Simulation summary

| Crystal | Case | Theory | Remark | Result |
|---|---|---|---|---|
| Cu2Sb contact on AlGaN2(000-1) | - | r2SCAN with HSE06 band edges | this method failed its lab check | n-SBH 2.41 eV; p-SBH 1.77 eV |
| GdSi2 on Si(001), with segregated Te | - | r2SCAN with HSE06 band edges | this method failed its lab check; 4f levels left out | n-SBH 0.52 eV; p-SBH 0.60 eV |
| Al in place of Si at the interface of Ti5Si3(0001) on Si(111) | 1.95×10¹⁴ per cm² | HSE06 | another sort of site lies lower; an idealized interface; the same calculation in r2SCAN failed its lab check | n-type Schottky barrier Φ_Bn 0.76 eV; valence-band Schottky barrier 0.40 eV |
| VAu2 contact on O-terminated diamond(100) | - | r2SCAN with HSE06 band edges | this method failed its lab check | n-SBH 3.43 eV; p-SBH 1.87 eV |
| ScSi(010) (Cmcm)/HgCdTe2(100) (P-4m2) [zincblende (110)] stack | - | r2SCAN+rVV10 with HSE06 band edges | this method failed a lab check: a barrier's change between two metals on one substrate | n-SBH -0.07 eV; p-SBH 0.50 eV |
| I4/mmm TiAl3(101) on R-3m RbDyO2(10-14) | - | r2SCAN+rVV10 with HSE06 band edges | this method failed a lab check: a barrier's change between two metals on one substrate; 4f levels left out | n-SBH 0.83 eV; p-SBH 4.21 eV |
| P63/mcm Ti5Si3(0001) on P63/mmc GaSe(0001) | - | r2SCAN+rVV10 with HSE06 band edges | this method failed a lab check: a barrier's change between two metals on one substrate | n-SBH 1.07 eV; p-SBH 0.72 eV |
| Al(110) contact to ML GaTe | - | r2SCAN+rVV10 with HSE06 band edges | this method failed a lab check: a barrier's change between two contacts, against spectra | n-SBH 0.511 eV; p-SBH 1.611 eV |
| monolayer α-In2Se3 (octahedral In down) on Al(100) | - | r2SCAN+rVV10 with HSE06 band edges | the sheet didn't stay whole; this method failed a lab check: a barrier's change between two contacts, against spectra | n-SBH 0.271 eV; p-SBH 1.267 eV |
| Hf4CuSi4 contact on O-terminated diamond(111) | - | r2SCAN with HSE06 band edges | this method failed its lab check | n-SBH 2.73 eV; p-SBH 2.57 eV |
| LaSn3 on H-terminated diamond(111) | - | r2SCAN with HSE06 band edges | this method failed its lab check | n-SBH 4.61 eV; p-SBH 0.69 eV |
| TiNi2Ga on 3C-SiC(001) | - | r2SCAN with HSE06 band edges | this method failed its lab check | n-SBH 0.82 eV; p-SBH 1.40 eV |
| α-FeSi2 on Si(001), with segregated W | - | r2SCAN with HSE06 band edges | this method failed its lab check | n-SBH 0.59 eV; p-SBH 0.53 eV |
| Mo2S3 contact on AlGaN2(10-10) | - | r2SCAN with HSE06 band edges | this method failed its lab check | n-SBH 2.58 eV; p-SBH 1.60 eV |
| K(110) coating on La-terminated La2SiO5(010) | - | r2SCAN+rVV10 with HSE06 band edges | - | n-SBH 1.34 eV |
| ZrSiS contact to ML WSSe (S side down) | - | r2SCAN+rVV10 with HSE06 band edges | this method failed a lab check: a barrier's change between two contacts, against spectra | n-SBH 0.882 eV; p-SBH 1.048 eV |
| Pt(110) (Fm-3m)/Cu3TaTe4(110) (P-43m) stack | - | r2SCAN+rVV10 with HSE06 band edges | this method failed a lab check: a barrier's change between two metals on one substrate | n-SBH 0.71 eV; p-SBH 0.92 eV |
| MgAg(110) (Pm-3m)/V2O5(001) (P21/m) stack | - | r2SCAN+rVV10 with HSE06 band edges | this method failed a lab check: a barrier's change between two metals on one substrate | n-SBH 0.29 eV; p-SBH 2.54 eV |
| Pd(111) on YOF(0001) (rhombohedral oxyfluoride structure) | - | r2SCAN+rVV10 with HSE06 band edges | - | n-SBH 3.79 eV |
| W2B(001) (I4/mcm)/ZnSiAs2(100) (I-42d) stack | - | r2SCAN+rVV10 with HSE06 band edges | this method failed a lab check: a barrier's change between two metals on one substrate | n-SBH 1.36 eV; p-SBH 0.34 eV |
| PtAl(100) (P213)/BN(110) (F-43m) stack | - | r2SCAN+rVV10 with HSE06 band edges | this method failed a lab check: a barrier's change between two metals on one substrate | n-SBH 3.25 eV; p-SBH 2.54 eV |
| amorphous P0.7Ga0.3O1.89N0.21 deposited on 4H-SiC | - | r2SCAN with hybrid band edges | a learned potential made the glass; this method failed a lab check: barrier for electrons | electron tunneling barrier 3.363 eV |
| K(110) coating on GaN(11−20) | - | r2SCAN+rVV10 with HSE06 band edges | - | n-SBH 0.63 eV |
| YMg(100) (Pm-3m)/SrAgP(10-10) (P63/mmc) stack | - | r2SCAN+rVV10 with HSE06 band edges | this method failed a lab check: a barrier's change between two metals on one substrate | n-SBH 0.89 eV; p-SBH 0.05 eV |